* rhombohedral ordered LiTa₀.₅Nb₀.₅O₃(112̄0) (space group R3̄), 10.4 Å film: GGA-PBEsol (remark: doubtful: the cells may differ in a second way, such as a distortion that only some of them made, so their differences needn't come from the stated change) electron affinity 3.70 eV
* monoclinic Ga₄Al₂Sb₃As₃(010) (space group Cm), 6.3 Å film: GGA-PBE electron affinity 4.62 eV